| crystal | space group | system | theory | remark | ionization potential [eV] | measured |
|---|---|---|---|---|---|---|
| wurtzite AlP | P63mc | (10-10) surface, 10.0 Å film | DFT-PBE | - | 5.70 | - |
| MgCdZn2S4 | Cm | (010) surface, 7.8 Å film | DFT-r2SCAN | - | 6.49 | - |
| lanthanum copper oxyselenide(100) surface | P4/nmm | t_film = 6.0 Å | DFT-r2SCAN | - | 3.30 | - |
| Ga2Al2As3Sb | R3m | (11-20) surface, 4.1 Å film | DFT-PBEsol | - | 5.31 | - |
| Hf₂S₈TiZr | P2/m | freestanding sheet, thickness of 2 layers | r2SCAN+D3(BJ) | - | 6.56 | - |
| SeTeW | P6₃mc | freestanding sheet, 1 monolayer | r2SCAN+rVV10 | doubtful | 5.52 | - |
| mercury telluride(101̄0) surface | P3₂21 | t_film = 13.7 Å | WC | - | 4.62 | HgTe (F-43m): ionisation energy = 5.5 eV (photoelectric threshold) |
| GaAlP2 | P3m1 | (11-20) surface, 7.6 Å film | SCAN | - | 5.97 | - |